Computed values

According to DFT (r2SCAN), an O atom (bonded to 1 In, 1 Ga and 2 Zn; 2.95 Å from the defect) at an O vacancy (charge 0; the missing O was bonded to 1 Ga and 2 Zn; nearest metals Zn at 1.8 Å, Zn at 2.4 Å, Ga at 3.5 Å, Zn at 3.6 Å and Zn at 3.6 Å) in non-crystalline InGaZnO4 (remark: not checked against measurements; a learned potential made the glass; it may ionize in a larger cell; includes a lasting rearrangement of the glass; with the core hole its sign may differ) has an O 1s binding energy shift in the initial-state approximation, relative to the O mean in the pristine film of 0.39 eV and an initial-state O 1s core-level binding energy shift relative to the same atom in the defect-free structure of -0.14 eV.